crystal & symmetry & system & measured & functional & Debye temperature derived from elastic moduli [K] \\
\hline
YTe & P-6m2, No. 187 & - & - & PBEsol & 267.1 \\
rock-salt CdS & Fm-3m & - & CdS (P63mc): Debye temperature = 216 K (calorimetric, low-temperature limit, T = 0; Mn impurity present) & PBEsol & 309.1 \\
CdBaO2 & P4/mmm, No. 123 & - & - & PBEsol & 311.1 \\
MoSiC2 & R3m, No. 160 & - & - & PBEsol & 632.5 \\
GaInN2 & P3m1, No. 156 & - & - & PBEsol & 461.4 \\
AlH3 & R-3c, No. 167 & under 5 GPa & - & PBEsol & 980.3 \\
alpha-Ti & P63/mmc & - & Debye temperature = 415 K (α, A3) & PBE & 404.7 \\
Na4Br3F & Pm-3m, No. 221 & - & - & PET-OMAD-S (machine-learned potential) & 247.7 \\
2H-Si & - & - & Si (3-layer polytype, Fd-3m): Debye temperature = 625 K (calorimetric, fitted where Cm = half of 3R) & PBEsol & 616.9 \\
LaSe & Fm-3m, No. 225 & lattice parameters set to LaSb values & unstrained LaSe (NaCl type, Fm-3m): Debye temperature = 231 K (calorimetric, from specific heat at helium temperatures) & r2SCAN & 194.3 \\
Li3CsF4 & Pm-3m, No. 221 & - & - & PBEsol & 322.2 \\
ZrMoSi2 & R-3m & - & - & r2SCAN & 391.1 \\
CsCl-type CaPd & Pm-3m, No. 221 & - & - & LDA & 243.4 \\
WSrS4 & I41/a, No. 88 & - & - & PBEsol & 184.9 \\
Ag & Fm-3m, No. 225 & - & Debye temperature = 215 K (representative value) & LDA & 250.9 \\
Al2RhTa & P4/mmm, No. 123 & - & - & r2SCAN & 394.3 \\